Calculated properties

With B3PW91, we obtain for stannite Ag2ZnSiSe4 [I-42m] a calculated bandgap of 1.70 eV. Calculations on SrPtAs2O8 [C2/m] (lattice parameters set to BaPtAs2O8 values) with TPSSh yield a calculated bandgap of 2.46 eV. Calculations on InAl2Se3 [C2/m] with DD-r²SCANH yield a calculated bandgap of 2.58 eV. Calculations on La2Ni2Al [Immm] with HSE06 yield a calculated bandgap of 0.00 eV. Calculations on MgAl2O4 spinel [Fd-3m] (-0.8% biaxial strain in the (111) plane) with HSE06 yield a calculated bandgap of 7.30 eV. With LAK, we obtain for Ti6Ga2C [P4/mmm] a calculated bandgap of 0.00 eV. Calculations on Pb2MgSnSe4 [P2/m] with HSE06 yield a calculated bandgap of 0.15 eV. Calculations on Sr2Au2InAg [P1] with HISS yield a calculated bandgap of 0.00 eV. With r2SCAN, we obtain for SiGe4C [P3m1] (at p = 3 GPa) a calculated bandgap of 0.00 eV. Calculations on TiMo3S6Te2 [P3m1] with PBEsol yield a calculated bandgap of 0.00 eV. With HSE06, we obtain for RbKSc2S4 [P-6m2] a calculated bandgap of 2.83 eV. Calculations on WAlSe4 [Cmmm] with HSE06 yield a calculated bandgap of 0.00 eV. Calculations on Zn2Sc6O [Fm-3m] (lattice parameters set to Mg2Sc6O values) with HSEsol yield a calculated bandgap of 0.00 eV. With HSE06, we obtain for Ca3MgSe4 [Pm-3m] a calculated bandgap of 1.98 eV. With HISS+SOC, we obtain for ZrTiAu [I4mm] (on the lattice of ZrTiPd) a calculated bandgap of 0.00 eV. Calculations on Cs2TiF4Cl2 [C2/m] ((001) biaxial strain, ε_∥ = +1.6%, ε_⊥ = 0) with PBEsol yield a calculated bandgap of 3.43 eV. With HSE06, we obtain for TiGe3C4 [P3m1] a calculated bandgap of 1.40 eV. Calculations on FePd5 [P-62m] with N12 yield a calculated bandgap of 0.00 eV. Calculations on AlBP2 [Pmc21] with HSE06 yield a calculated bandgap of 1.15 eV. Calculations on WMoRh2 [Pmm2] with HSE06 yield a calculated bandgap of 0.00 eV. With HSE06, we obtain for epsilon-FeSi-type nickel monosilicide (under biaxial strain of -1% in the (001) plane) a calculated bandgap of 0.00 eV. In the lab, unstrained NiSi (Pnma) shows a band gap of 0 eV (metallic, no gap). With HSE06, we obtain for Nb2Rh [I4/mcm] a calculated bandgap of 0.00 eV. Calculations on SnSi3 [P3m1] (-3% [0001] uniaxial strain) with r²SCANh (remark: doubtful) yield a calculated bandgap of 0.54 eV. With HSE06, we obtain for BeLiVO4 [I-4] (under biaxial strain of +2.25% in the (100) plane) a calculated bandgap of 5.24 eV.